With r²SCAN, we obtain for Lu substituting for Y (12-fold site) in Y4O (Pm-3m) (1 in 32) a substitution energy of -0.07 eV.

With PET-MAD-S 1.6 (machine-learned potential), we obtain for CdHg2SeTe2 (Cmc21) a modulus of rigidity (Hill average) of 13.64 GPa, a Young's modulus (Voigt–Reuss–Hill average) of 36.84 GPa, a VRH Poisson's ratio of 0.351, a vL (polycrystal) of 2.903 km/s, a shear sound speed (polycrystalline) of 1.392 km/s and a Debye temperature derived from elastic moduli of 144.8 K.

Calculations on the (101) surface plane of BaLa2O2 (I4/mmm) (12.2 Å thick) with GGA-PBEsol yield a work function φ of 2.30 eV.

With r²SCAN, we obtain for Al7GeC4O4 (C2/m) (far pair) a minimum Ge–Ge separation of 5.213 Å.

Calculations on a substitutional nickel impurity at the cobalt site (Ni(Co)) (14-fold site) in Co5Al6 (C2/m) (site fraction 1/15) with GGA-PBEsol yield a substitution energy of -0.05 eV.

Calculations on a neutral Ir vacancy in Mo5RuIrAl (Pmm2) (32-atom cell, from the pure elements) with GGA-PBEsol yield an energy of formation of 4.01 eV.

Calculations on MgPb3S2Se2 (R3m) with HLE16 yield a hole eff. mass (directional harmonic avg.) of 0.278 m₀.

Calculations on a substitutional lead impurity at the sodium site (Pb(Na)) in Na2Ti6O13 (C2/m) (site fraction 1/4) with r²SCAN yield an a-axis length of 15.07 Å, a b of 3.756 Å, a lattice parameter c of 9.228 Å, an average distance from the dopant site to its 4 nearest neighbors of 2.630 Å and an atomic volume change ΔΩ/Ω0 of 0.832 %.